{"compound": "AlSb", "space_group": "F-43m", "system": "+0.75% shear strain between [110] and [001]", "method": "DFT-PBEsol", "calculated band gap [eV]": 1.11, "experiment": "unstrained AlSb (F-43m): band gap 1.6 eV (300 K)"}